DFT results

Ca<sub>2</sub>Ni<sub>2</sub>Ge<sub>3</sub> [Cmcm, no. 63]; r²SCAN; colour CIELAB (L*) 70; colour CIELAB (a*) 2; colour CIELAB (b*) 0.00; colour CIELAB (C*) 2